{"formula": "HfZr6N7", "sg": "C2/m", "xc": "TM", "density of states within about 0.4 eV of the Fermi level [states/eV per atom]": 0.316}
{"formula": "Co2Al3", "sg": "P-3m1, #164", "xc": "TPSS", "density of states within about 0.4 eV of the Fermi level [states/eV per atom]": 0.735}